At the r²SCAN on HSE06 geometries level, Al on Hf's site next to Y on Hf's site in monoclinic HfO2 in P21/c (charge -1, spin 1/2, about C1 symmetry, nucleus: O with 1 Al at 1.88 Å, 1 Hf at 2.14 Å and 1 Y at 2.53 Å, with the most spin) (remark: this charge is never the stable one) shows a C$_Q$(¹⁷O) of -8.37 MHz and a net spin within the atom's Voronoi cell of 0.510 electrons.
According to r²SCAN on HSE06 geometries, Zr-site Ti complexed with Zr-site Si (Ti$_{\mathrm{Zr}}$–Si$_{\mathrm{Zr}}$) in baddeleyite (zirconium oxide) (charge +1, spin 1/2, about C1 symmetry, nucleus: O with 3 Zr at 2.12 to 2.24 Å and 1 O at 2.14 Å, with the most spin) (remark: a lower, rearranged state exists) has a C$_Q$(¹⁷O) of -7.67 MHz and a net spin within the atom's Voronoi cell of 0.531 electrons.
At the r²SCAN on HSE06 geometries level, Al-site Zr complexed with Al-site Zr (Zr$_{\mathrm{Al}}$–Zr$_{\mathrm{Al}}$) in alpha-aluminium oxide in R-3c, #167 (charge +1, spin 1/2, about D3 symmetry, nucleus: O with 2 Al at 1.86 Å and 2 Zr at 2.16 Å, 2.16 Å from the atom with the most spin, mean of 3 alike) shows a C$_Q$(¹⁷O) of -2.91 MHz and a net spin within the atom's Voronoi cell of 0.051 electrons.
At the r²SCAN on HSE06 geometries level, a H interstitial complexed with Hf-site Sr (H$_{\mathrm{i}}$–Sr$_{\mathrm{Hf}}$) in hafnium zirconate in Pc, #7 (polar orthorhombic phase, Hf and Zr in alternate (001) planes, charge 0, spin 1/2, about C1 symmetry, nucleus: O with 2 Hf at 2.04 to 2.14 Å and 1 Zr at 2.17 Å, 4.56 Å from the atom with the most spin) (remark: this charge is never the stable one) shows a C$_Q$(¹⁷O) of 1.31 MHz and a net spin within the atom's Voronoi cell of 0.026 electrons.
At the r²SCAN on HSE06 geometries level, Ga-site Li complexed with Ga-site Al (Li$_{\mathrm{Ga}}$–Al$_{\mathrm{Ga}}$) in monoclinic gallia (charge +1, spin 3/2, on the Ga site with 4 O at a mean 1.84 Å and the Ga site with 6 O at a mean 2.00 Å, about C1 symmetry, nucleus: O with 3 Ga at 1.85 to 2.01 Å, 4.93 Å from the atom with the most spin) (remark: the ground state is unsure) shows a C$_Q$(¹⁷O) of 2.57 MHz and a net spin within the atom's Voronoi cell of 0.172 electrons.
At the r²SCAN on HSE06 geometries level, Mg-site Au (Au$_{\mathrm{Mg}}$) in magnesia (charge +1, spin 1, about Oh symmetry, nucleus: O with 5 Mg at 2.09 to 2.14 Å and 1 Au at 2.17 Å, 2.17 Å from the atom with the most spin, mean of 6 alike) shows a C$_Q$(¹⁷O) of -4.85 MHz and a net spin within the atom's Voronoi cell of 0.170 electrons.
At the r²SCAN on HSE06 geometries level, Hf-site Ti complexed with Si-site B (Ti$_{\mathrm{Hf}}$–B$_{\mathrm{Si}}$) in zircon-type hafnium orthosilicate (charge 0, spin 1/2, about Cs symmetry, nucleus: O with 1 Si at 1.62 Å, 1 Hf at 2.09 Å and 1 Ti at 2.26 Å, 2.67 Å from the atom with the most spin, mean of 2 alike) (remark: a lower, rearranged state exists) shows a C$_Q$(¹⁷O) of 2.85 MHz and a net spin within the atom's Voronoi cell of 0.021 electrons.
According to r²SCAN on HSE06 geometries, Ti-site Re (Re$_{\mathrm{Ti}}$) in rutile titania (charge 0, spin 3/2, about D2h symmetry, nucleus: O with 3 Ti at 1.92 to 2.00 Å, 4.62 Å from the atom with the most spin, mean of 4 alike) (remark: the sign means little, as η is near 1) has a C$_Q$(¹⁷O) of -1.38 MHz.